## orthorhombic YPdAl, neutral N interstitial, 24-atom cell, from the pure elements
DFT-HSE06 results
remark: doubtful: it includes the strain energy of another functional's geometry
E$_f$: -0.8 eV